First-principles data

r²SCAN+rVV10 run on fluorinated (-111) surface of monoclinic ZrO2 with 18.0 F atoms per nm², ligand transfer F* + AlCl3 → Cl* + AlFCl2, which hands Cl to a top Zr atom (originally bonded to 5 F and 3 O), 1.33 nm² slab cell (remark: the starting site has a lower form; the surface is metastable, as it has a lower form) finished: d(Cl–Zr) of the new bond in the product = 2.36 angstrom